Formula, Space group, Case, Theory, Remark, Result
pyrite-type RuO2, -, -, DFT (r2SCAN), -, magnetization M 0.0 μB/atom
triclinic Ga3Rh5O12, P1, -, hybrid DFT (HSE06), -, calculated band gap Eg 2.9 eV
monoclinic ScSe2, C2/m, (10-1)-oriented surface, DFT (r2SCAN), -, E_surf 0.4 J/m2
MgTa2O4, Pbcn, -, DFT (r2SCAN), with spin-orbit coupling, energy above the convex hull of competing phases 53 meV atom⁻¹
Cs7LiPb8, C2/c, -, r2SCAN+rVV10, -, V/N 45 Å^3/atom
rhombohedral HoCu3CrTi3O12, R-3, -, r2SCAN+U, -, bulk elastic modulus 230 GPa
rhombohedral MgGeSe2, R-3m, -, hybrid DFT (HSE06), -, calculated minimum direct band gap 1.54 eV; calculated band-gap energy (incl. SOC) 1.20 eV
orthorhombic SF4, Fdd2, -, HSE06+D3, -, calculated minimum direct band gap 6.87 eV; theoretical density 2.16 g cm⁻³; energy above the convex hull of competing phases 65 meV atom⁻¹
tetragonal Hf4Zr6Rh9AuSn2Bi8, P-4, -, hybrid DFT (HSE06), -, calculated minimum direct band gap 1.26 eV
monoclinic NiPtP4, P2_1/c, -, DFT (r2SCAN), -, E_f -0.6 eV per atom
rhombohedral Li3Ti4Pt4In3Sn, R3m, -, r2SCAN+rVV10, -, magnetization M 0.0 μB/atom
hexagonal Mg2TeS, P6_3/mmc, -, r2SCAN+rVV10, -, V/N 22 Å^3/atom
ScTe, P63/mmc, -, r2SCAN+rVV10, -, unscreened plasma frequency along a 2.56 eV; plasma frequency for light polarized along b 2.56 eV; c-axis plasma frequency 1.77 eV; maximum plasma frequency over all directions 2.56 eV
BaLa2S2F4, I4/mmm, -, DFT (r2SCAN), -, V/N 19 Å^3/atom
tetragonal CuBe2AlS4, I-4, temperature: 300, DFT (r2SCAN), -, "lattice thermal conductivity along the most conductive direction at room temperature (BTE, r2SCAN) 15.60 W/m·K; isotopically pure average lattice thermal conductivity at room temperature (r2SCAN, BTE) 15.70 W/m·K; 4ph scattering rate Γ_4ph normalised by the total rate for heat-carrying modes at room temperature (BTE with r2SCAN force constants) 9.3 %; phonon mean-free-path at a normalised accumulated thermal conductivity of 0.5 at room temperature (Peierls–Boltzmann equation, r²SCAN) 296.0 nm; lattice thermal conductivity along the a axis at room temperature from the Boltzmann transport equation with r2SCAN 15.60 W/m·K; b-axis lattice thermal conductivity at room temperature from the Boltzmann transport equation with r2SCAN 15.60 W/m·K"
cubic V3W, Fm-3m, -, DFT (r2SCAN), -, magnetization M 0.0 μB/atom
cubic Ge4NbN7, F-43m, -, DFT (r2SCAN), -, E_f -0.2 eV per atom
rhombohedral BeZr6Cl12, R-3, -, hybrid DFT (HSE06), -, "HSE06 maximum zone-center phonon frequency without the non-analytical term correction 720 cm-1; HSE06-calculated scattering efficiency S of the strongest Raman band above 50 cm⁻¹ 1983.9 10⁻⁹ per cm and steradian; total Raman dS/dΩ (HSE06, non-LO modes with ω > 50 cm⁻¹) 5921.8 10⁻⁹ per cm and steradian; area of the most intense Raman band as a percentage of the total spectral area (HSE06) 34 %; frequency of the highest-intensity Raman-active mode at the HSE06 level 215 cm-1"
tetragonal Be2PtS3, P-4m2, -, DFT (r2SCAN), -, "lattice thermal conductivity along the a axis at room temperature from the Boltzmann transport equation with r2SCAN 60.24 W/m·K; b-axis lattice thermal conductivity at room temperature from the Boltzmann transport equation with r2SCAN 60.24 W/m·K; lattice thermal conductivity along the c axis at room temperature (BTE, r2SCAN) 8.59 W/m·K; phonon mean-free-path at a normalised accumulated thermal conductivity of 0.5 at room temperature (Peierls–Boltzmann equation, r²SCAN) 87.4 nm; isotopically pure average lattice thermal conductivity at room temperature (r2SCAN, BTE) 45.64 W/m·K; 4ph scattering rate Γ_4ph normalised by the total rate for heat-carrying modes at room temperature (BTE with r2SCAN force constants) 5.2 %"
trigonal GeSb2, P-3m1, (0001)-oriented surface, r2SCAN+rVV10, -, E_surf 0.3 J/m2
orthorhombic TlBaO3, Imma, -, "r2SCAN, at 300 K with vibrations", -, r2SCAN volume at room temperature including vibrational effects 16.06 Å^3/atom
CsBaBiUO7, Imma, "temperature: 900, bands: hse06, carriers: electrons, doping: 19", "AMSET without the carriers' screening of phonons (r2SCAN's bands fitted to HSE06's, with spin-orbit coupling)", -, "n-type Seebeck coefficient S (10¹⁹ cm⁻³, 900 K, AMSET) -544 μV K⁻¹; n-type PF_max at 900 K calculated with AMSET 2.2 μW/(cm K²); peak n-type thermoelectric power factor S²σ at 900 K along the most favorable axis, from AMSET 6.6 μW/(cm K²); best-to-worst-axis S²σ ratio at 900 K from AMSET, at the electron concentration that maximizes the best-axis S²σ 1000; maximum figure of merit zT under electron doping at 900 K using an assumed lattice thermal conductivity 0.18"
monoclinic HfTi2SnO7, Cm, -, DFT (r2SCAN), -, E_f -3.0 eV per atom
monoclinic Ca2MgBi2, Pm, -, r2SCAN+rVV10, -, E_f -0.9 eV per atom
orthorhombic MgTi2N3, Immm, -, "r2SCAN, for the best-conducting or the mean polarisation", above a zero of ε1 at 1.79 eV that is too damped to count, Epl of the lowest plasmon mode (best-conducting or average polarization) 10.88 eV
hexagonal Ca2PtInGaAs3, P-6m2, (0001)-oriented surface, r2SCAN+rVV10, -, work function φ 4.2 eV
orthorhombic WNiB2, Pmma, -, DFT (r2SCAN), -, theoretical density 11.83 g cm⁻³; energy above the convex hull of competing phases 138 meV atom⁻¹; cohesive energy Ec 6.48 eV per atom; density of states at the Fermi level 0.31 per eV per atom
Cs3NiO2(O2), P-1, -, r2SCAN+U, -, calculated band gap Eg 0.5 eV
hexagonal MgTe, P6_422, (10-12)-oriented surface, r2SCAN+rVV10, -, ionisation energy 5.4 eV
tetragonal NaBa3Hf2Nb2O12, P-4m2, -, G0W0 from r2SCAN, -, G0W0 band narrowing at the Fermi level (r2SCAN starting point) 9 %; r2SCAN+G0W0 occupied QP bandwidth 0.32 eV; G0W0 quasiparticle weight at the Fermi level (r2SCAN starting point) 0.58
monoclinic Zr5TiN6, C2/m, -, isotropic Eliashberg theory in r2SCAN, -, superconducting Tc within the isotropic approximation to Eliashberg theory 14.0 K
orthorhombic Sc3NbB6, Amm2, -, DFT (r2SCAN), -, V/N 11 Å^3/atom